DFT results

With DFT-r2SCAN, we obtain for an In atom (bonded to 5 O; 3.85 Å from the defect) at interstitial H (charge -1; as H on metal; nearest metals Ga at 1.7 Å, Zn at 1.7 Å, Zn at 3.4 Å, In at 3.6 Å and Zn at 3.6 Å) in a-InGaZnO4 at a low density of 4.75 g/cm³ (remark: such values missed their lab check, which had only other elements; a learned potential made the glass; usually not the lowest form at this charge) a ¹¹⁵In NQCC (C_Q) of 172 MHz and an electric-field-gradient (EFG) asymmetry η of 0.62.